First-principles data

Within HSE06//r2SCAN+rVV10, α-quartz SiO2(0001) with 9.7 geminal silanols per nm² (remark: a thin slab's edges, which may be those of its other face) is found to have a valence band maximum relative to the vacuum level of -9.29 eV and a conduction band minimum relative to the vacuum level of -1.64 eV.
hydroxylated monoclinic ZrO2(-111), with 2.3 terminal OH, 2.3 bridging OH and 2.3 H2O per nm² was studied in HSE06//r2SCAN+rVV10 (remark: a thin slab's edges, which may be those of its other face), where its valence band maximum relative to the vacuum level equals -7.36 eV and its conduction band minimum relative to the vacuum level equals -1.85 eV.
Within HSE06//r2SCAN+rVV10, bare Ge(111), with adatoms and rest atoms (2×2) (remark: a thin slab's edges, which may be those of its other face) is found to have a valence band maximum relative to the vacuum level of -4.72 eV and a conduction band minimum relative to the vacuum level of -4.11 eV.
Within HSE06//r2SCAN+rVV10, bare Si(100), with buckled dimers (p(2×2)) (remark: a thin slab's edges, which may be those of its other face) is found to have a valence band maximum relative to the vacuum level of -5.48 eV and a conduction band minimum relative to the vacuum level of -4.79 eV.